Computed values

1. Zn0.75Mg0.25Se/Ge, strained to Si0.125Ge0.875 (110): HSE06 with spin–orbit coupling valence band offset of Zn0.75Mg0.25Se with respect to Ge -1.72 eV, calculated band gap of Zn0.75Mg0.25Se 2.54 eV, calculated band gap of Ge 0.676 eV
2. KNbO3/K0.5Na0.5SbO3 on K0.5Na0.5SbO3(001): a dielectric-dependent hybrid with spin–orbit coupling valence band offset of KNbO3 with respect to K0.5Na0.5SbO3 0.581 eV, calculated band gap of KNbO3 2.99 eV, calculated band gap of K0.5Na0.5SbO3 2.58 eV
3. InAs/AlSb, strained to InAs (001): HSE06 with spin–orbit coupling conduction band offset of AlSb with respect to InAs 1.35 eV, valence band offset of InAs with respect to AlSb -0.231 eV, calculated band gap of InAs 0.300 eV, calculated band gap of AlSb 1.42 eV; vs measured: the interface of AlSb with InAs: conduction band offset 1.36 eV (AlSb's edge is the higher, 298 K), valence band offset 0.18 eV (AlSb's edge is the higher, (001) face)
4. Hf2C (space group #136): r2SCAN G 107 GPa, Young's modulus E 269 GPa